{"compound": "Mg₂In₉Sn", "space_group": "P4/mmm, #123", "system": "neutral vacancy on the In sublattice (VIn) (site 2 of 4), 24-site supercell, all Δμ = 0 relative to the elemental phases", "method": "r2SCAN", "E_f [eV]": 0.4}
{"compound": "ordered Cd₀.₇₅Zn₀.₂₅S₀.₅Se₀.₅", "space_group": "Amm2, #38", "system": "neutral vacancy on the S sublattice (VS) (4-fold site), 32-site supercell, all Δμ = 0 relative to the elemental phases", "method": "HSE06", "remark": "doubtful: it includes the strain energy of another functional's geometry", "E_f [eV]": 1.3}
{"compound": "Ca3Cu2Ni2As4", "space_group": "P-3m1", "system": "neutral Cu-on-As antisite (4-fold site), 33-atom cell, from the pure elements", "method": "r2SCAN", "E_f [eV]": 2.7}
{"compound": "alpha-NbO₂", "space_group": "I4₁/a, #88", "system": "neutral vacancy on the O sublattice (VO) (site 3 of 4), 48-site supercell, μ_O at the O-rich limit", "method": "MACE-MPA-0 (machine-learned potential)", "E_f [eV]": 5.1}
{"compound": "CdZn₃SnO₆", "space_group": "R3m, #160", "system": "neutral Cd-on-Zn antisite (CdZn) (site 3 of 3), 33-site supercell, all Δμ = 0 relative to the elemental phases", "method": "LDA", "remark": "doubtful: it includes the strain energy of another functional's geometry", "E_f [eV]": 0.3}
{"compound": "Mg₃Y₃Au₂Cu", "space_group": "P31m, #157", "system": "neutral vacancy on the Au sublattice (VAu), 27-site supercell, all Δμ = 0 relative to the elemental phases", "method": "r2SCAN", "E_f [eV]": 2.7}
{"compound": "YbBi2O4I", "space_group": "P4/mmm", "system": "neutral Bi vacancy, 32-atom cell, from the pure elements", "method": "r2SCAN", "remark": "doubtful", "E_f [eV]": 6.0}
{"compound": "Sr2CuZn2Sb3", "space_group": "P63/mmc", "system": "neutral Zn interstitial, 48-atom cell, from the pure elements", "method": "mBEEF", "remark": "doubtful: it includes the strain energy of another functional's geometry", "E_f [eV]": 1.3}
{"compound": "Y2Sc5InN8", "space_group": "P4/mmm", "system": "neutral N vacancy (next to 2 In, 2 Sc and 2 Y), 32-atom cell, from the pure elements", "method": "r2SCAN", "E_f [eV]": 2.4}
{"compound": "Pb₂CdSe₃", "space_group": "P3̄m1, #164", "system": "neutral Cd self-interstitial (Cdᵢ), 24-site supercell, all Δμ = 0 relative to the elemental phases", "method": "HSE06", "E_f [eV]": 2.2}
{"compound": "SrZnBiSb", "space_group": "C2/m, #12", "system": "neutral vacancy on the Zn sublattice (VZn), 32-site supercell, all Δμ = 0 relative to the elemental phases", "method": "r2SCAN+SOC", "remark": "doubtful: it includes the strain energy of another functional's geometry", "E_f [eV]": -0.1}
{"compound": "Mo2NiAl9", "space_group": "P1", "system": "neutral Al-on-Mo antisite (next to 9 Al and 3 Ni), 36-atom cell, from the pure elements", "method": "optB88-vdW", "remark": "doubtful: it includes the strain energy of another functional's geometry", "E_f [eV]": -0.2}
{"compound": "HfRuNiSi2", "space_group": "I-4m2", "system": "neutral Ru-on-Hf antisite, 25-atom cell, from the pure elements", "method": "BLYP", "remark": "doubtful: it includes the strain energy of another functional's geometry", "E_f [eV]": 2.3}
{"compound": "ordered Hf₀.₅Ti₀.₅Al", "space_group": "P4/mmm, #123", "system": "neutral H interstitial (Hᵢ), 32-site supercell, all Δμ = 0 relative to the elemental phases", "method": "r2SCAN+SOC", "remark": "doubtful: it includes the strain energy of another functional's geometry", "E_f [eV]": 0.0}
{"compound": "Ni₃Cu₃Al₂", "space_group": "R3m, #160", "system": "neutral vacancy on the Al sublattice (VAl) (8-fold site), 32-site supercell, all Δμ = 0 relative to the elemental phases", "method": "MS-PBEl", "remark": "doubtful: it includes the strain energy of another functional's geometry", "E_f [eV]": 2.5}
{"compound": "Al₃N₂P", "space_group": "Cm, #8", "system": "neutral vacancy on the P sublattice (VP) (site 1 of 2), 36-site supercell, all Δμ = 0 relative to the elemental phases", "method": "HSE06", "remark": "doubtful: it includes the strain energy of another functional's geometry", "E_f [eV]": 2.0}
{"compound": "Sr3MgY3S8", "space_group": "R-3m", "system": "neutral C interstitial, 30-atom cell, from the pure elements", "method": "HSE06", "remark": "doubtful: it includes the strain energy of another functional's geometry", "E_f [eV]": 3.4}
{"compound": "Y₂RhSi₂", "space_group": "C2/m, #12", "system": "neutral vacancy on the Rh sublattice (VRh), 30-site supercell, all Δμ = 0 relative to the elemental phases", "method": "r2SCAN", "E_f [eV]": 2.8}
{"compound": "Hf2ZrSe2Te4", "space_group": "P3m1", "system": "neutral Te vacancy (site 2 of 4), 36-atom cell, from the pure elements", "method": "HSE06+D3(BJ)", "remark": "doubtful: it includes the strain energy of another functional's geometry", "E_f [eV]": 4.0}
{"compound": "Nb₂Co₃Cu", "space_group": "R3̄m, #166", "system": "neutral vacancy on the Cu sublattice (VCu), 24-site supercell, all Δμ = 0 relative to the elemental phases", "method": "PBEsol", "E_f [eV]": 1.7}
{"compound": "CsTaP2O8", "space_group": "C2/m", "system": "neutral P interstitial, 48-atom cell, from the pure elements", "method": "HSE06", "remark": "doubtful: it includes the strain energy of another functional's geometry", "E_f [eV]": 3.4}
{"compound": "In₇PAs₄Sb₂", "space_group": "P1, #1", "system": "neutral P-on-As antisite (PAs) (site 4 of 4), 28-site supercell, all Δμ = 0 relative to the elemental phases", "method": "PBEsol", "E_f [eV]": 0.0}
{"compound": "Li₂SrSiO₄", "space_group": "I4̄2m, #121", "system": "neutral vacancy on the Li sublattice (VLi), 32-site supercell, all Δμ = 0 relative to the elemental phases", "method": "MACE-MPA-0+D3(BJ) (machine-learned potential)", "E_f [eV]": 3.3}
{"compound": "HfZrN₂O", "space_group": "I4mm, #107", "system": "neutral vacancy on the N sublattice (VN), 25-site supercell, all Δμ = 0 relative to the elemental phases", "method": "HSE06", "remark": "doubtful: it includes the strain energy of another functional's geometry", "E_f [eV]": 4.3}